{"formula": "C4GeSi4Sn", "sg": "Cm, monoclinic", "xc": "DFT-HSE06", "theoretical E_gap [eV]": 0.00}
{"formula": "ScY2AlN4", "sg": "P2/m", "xc": "AM05", "remark": "doubtful: the gap is so narrow that the bands may be crossed or inverted", "theoretical E_gap [eV]": 0.12}
{"formula": "rhodium monophosphide (RhP)", "sg": "P63/mmc, hexagonal", "xc": "HISS", "theoretical E_gap [eV]": 0.00, "measured": "RhP (phase not stated): band gap = 0 eV (a metal, no gap)"}
{"formula": "BMoW", "sg": "Cmcm, orthorhombic", "case": "fixed NbWB cell", "xc": "TM", "theoretical E_gap [eV]": 0.00}
{"formula": "BrCa2CuO2", "sg": "R-3m, rhombohedral", "xc": "M06", "theoretical E_gap [eV]": 5.25}
{"formula": "Ag8BaLa2Sr", "sg": "Immm, orthorhombic", "xc": "DFT-HSE06", "theoretical E_gap [eV]": 0.00}
{"formula": "ordered In0.25Al0.75As", "sg": "I-42m, tetragonal", "xc": "DFT-r2SCAN", "theoretical E_gap [eV]": 1.85}
{"formula": "Ba2BiNa2Sb", "sg": "P-4m2, tetragonal", "xc": "DFT-HSE06", "theoretical E_gap [eV]": 1.50}
{"formula": "C5CrSi3Ti", "sg": "P3m1, trigonal", "xc": "DFT-HSE06", "theoretical E_gap [eV]": 0.84}
{"formula": "CuGeAsS", "sg": "R3m", "case": "on the lattice of CuGeAsSe", "xc": "vdW-DF-cx", "theoretical E_gap [eV]": 0.00}
{"formula": "MnP-type nickel monogermanide", "case": "ε_[010] = +3%, uniaxial", "xc": "DFT-r2SCAN", "theoretical E_gap [eV]": 0.00}
{"formula": "Ag2LaLi4", "sg": "I4/mmm, tetragonal", "xc": "DFT-HSE06", "theoretical E_gap [eV]": 0.00}
{"formula": "Cu3GeN", "sg": "Pm-3m, cubic", "xc": "DFT-HSE06", "theoretical E_gap [eV]": 0.00}
{"formula": "CuPd2Zn", "sg": "C2/m, monoclinic", "xc": "DFT-r2SCAN", "theoretical E_gap [eV]": 0.00}
{"formula": "Al4As3In2P3", "sg": "P3m1, trigonal", "xc": "r2SCAN+D4", "theoretical E_gap [eV]": 1.69}
{"formula": "AlS2Tl", "sg": "I-4m2, tetragonal", "case": "fixed KAlS2 cell", "xc": "OFR2", "theoretical E_gap [eV]": 1.68}